Calculated properties

When 4H-SiC (P63mc) with B on 1.56% of the C sites (7.6×10²⁰ cm⁻³) (periodic array of neutral dopants, site beside 4 Si (quasi-cubic), at the undoped r2SCAN lattice, site symmetry 3m, no spin-orbit coupling) is calculated with r2SCAN meta-GGA (remark: not checked against measurements; another form is close in energy, and other methods may prefer it; its carriers are neither clearly free nor bound; the valence band edge is ill-defined), the computed mean energy of the in-gap dopant band (minority spin, VBM = 0) is 0.13 eV, the computed lower edge of the minority-spin impurity band in the gap relative to the VBM is 0.03 eV, the computed upper limit of the minority-spin band of impurity gap states above the valence-band maximum (VBM) is 0.25 eV, the filling fraction of the minority-spin dopant-induced band in the bandgap is 51 %, the B contribution to the minority-spin impurity band in the band gap is 15 % and the projection of the spin-down (minority) in-gap impurity band onto the atoms adjacent to B is 15 %.

When the •Ga≡N3 defect near the interface of Si3N4 on polar-face GaN (0.6 Å into the GaN from interface 1, the Ga face, (0001), of GaN against Si3N4) is calculated with r2SCAN meta-GGA (remark: one site in one model; one charge is only metastable; the same calculation in HSE06 failed its lab check on Si and SiC), the trap energy ET − EV for the 0/-1 transition, with respect to the GaN valence band is 2.49 eV.

We ran RPBE-D3(0) on r2SCAN+rVV10 geometries on atomic Br (one atom) on free-standing graphene with a single-ring hexavacancy lined by 6 O atoms in place of its rim carbons (where it lands) and found that its magnetic moment from the integrated net spin density is 1 μ_B.

When gaseous Si(OMe)2(OtBu) (name: (tert-butoxo)dimethoxosilicon) is calculated with ωB97M-V without VV10//ωB97X-D3(BJ) (remark: not checked against measurements), the mean electronic polarisability at zero frequency is 17.4 Å^3.

When the 96 O atoms in underdense amorphous InGaZnO4 of density 5.24 g/cm³ (defect-free, quenched sample 2) is calculated with HSE06 on r2SCAN geometries (remark: such values missed their lab check; a learned potential made the glass), the all-site mean magnitude of C_Q (e²qQ/h) for ¹⁷O is 4.02 MHz, the average magnitude of C_Q(¹⁷O) for the 55 O atoms bonded to 3 metals is 4.88 MHz and the average magnitude of C_Q(¹⁷O) for the 41 O atoms bonded to 4 metals is 2.87 MHz.

When SiCl2F* on the Ni-terminated δ-Ni2Si(100) surface (axes b < a < c) is calculated with rev-vdW-DF2 (remark: this method missed its lab check), the E_f (vs. HF(g), SiH4(g), HCl(g), H2(g)) is -4.31 eV.

We ran LAK on r2SCAN geometries on InGaZnO4 (R3m) with Sn on 11.1% of the Ga sites (1.4×10²¹ cm⁻³) (crystal with Ga and Zn in separate layers, periodic array of neutral dopants, at the undoped r2SCAN lattice, no spin-orbit coupling) (remark: not checked against measurements) and found that its EF − EC is 1.266 eV.

We ran r2SCAN+rVV10 on one Ar atom in ZrO2 (amorphous) (at one cell's lowest site, centred 2.11 Å from the nearest atom of the undisturbed glass, closest contact Ar to O 2.64 Å) (remark: not checked against measurements; a learned potential made the glass; bonds of the glass change) and found that its solution energy E_sol (gas-phase reference, negative = bound) is 1.12 eV and its zero-point correction to the dissolution energy is 0.03 eV.

We ran r2SCAN+rVV10 on the reaction SiH2(g) → SiH2* (addition to dangling bonds; the Si atom bridges the two sites) at the two atoms of the upper terrace's last dimer (bare Si and bare Si) on otherwise H-terminated Si(001)-(2×1) with rebonded SB steps (4.73 nm² cell) (remark: this method missed its lab check on barriers; no saddle was found) and found that its activation barrier from the start of the path is 0.00 eV.

When tetragonal (P42/nmc) HfO2 with uncompensated O vacancies on 1.56% of the O sites (stress-free, Hf32O63 cell) is calculated with r2SCAN meta-GGA (remark: not checked against measurements), the shortest pseudocubic lattice parameter is 5.055 Å, the middle pseudocubic lattice parameter is 5.055 Å and the largest pseudocubic lattice parameter is 5.196 Å.

We ran r2SCAN meta-GGA on Co_B in tantalum diboride [No. 191] (remark: not checked against measurements; the ideal crystal is unstable in this method) and found that its solution energy of Co relative to bulk Co and bulk B is -0.51 eV.

We ran a collision-limit estimate on PBE0-D3(BJ) on the gas-phase reaction AlMe2(OMe) → AlMe2 + OMe (remark: not checked against measurements) and found that its log10 of an upper bound on the high-pressure rate constant in s⁻¹ at 200 °C is -32.3, its log10 of an upper bound on the high-pressure rate constant in s⁻¹ at 300 °C is -23.5 and its log10 of an upper bound on the high-pressure rate constant in s⁻¹ at 400 °C is -17.3.